DFT results

AlC2Cr2Ta (space group P63/mmc, #194) | PBEsol+SOC | average DOS within approximately ±0.4 eV of the Fermi level 0.600 states/eV per atom | maximum spin magnetic moment on a single atom 1.450 μB | maximum on-site orbital magnetic moment (absolute value) 0.005 μB
AgCu4Ni5Sb2 (space group Cm, #8) | SOGGA | average DOS within approximately ±0.4 eV of the Fermi level 0.552 states/eV per atom
titanium disulfide (space group C2/m, #12) | r2SCAN+rVV10 | average DOS within approximately ±0.4 eV of the Fermi level 0.157 states/eV per atom
Au2InSb (space group P21/m, #11), P21/m-ordered, unlike-pair fraction 40% | r2SCAN (remark: doubtful) | average DOS within approximately ±0.4 eV of the Fermi level 0.371 states/eV per atom | ΔE relative to the Pm configuration 11.70 meV atom⁻¹
Ba3NiRu2Ir3As6 (space group F222), +1.2% biaxial strain in the (100) plane | SOGGA | average DOS within approximately ±0.4 eV of the Fermi level 0.599 states/eV per atom
Hf2InSc4Tl (space group P4/mmm, #123), (001) plane strained biaxially by +1.5% | LDA | average DOS within approximately ±0.4 eV of the Fermi level 1.058 states/eV per atom
Ca5Ir3S12 (space group P-62m, #189), +0.8% uniaxial deformation along [1-100] | HSE06 | average DOS within approximately ±0.4 eV of the Fermi level 0.405 states/eV per atom
Al2Ba3GaIr3Sr3 (space group Cm, #8), -1.6% uniaxial deformation along [010] | HSEsol | average DOS within approximately ±0.4 eV of the Fermi level 0.650 states/eV per atom | E(ε) − E(0) 1.143 meV atom⁻¹ | σ_uniaxial (tensile > 0) -0.662 GPa